{"compound": "Gd2ErFeSi3", "space_group": "Cmcm", "method": "PBE+U", "heat of formation [eV atom⁻¹]": -0.7}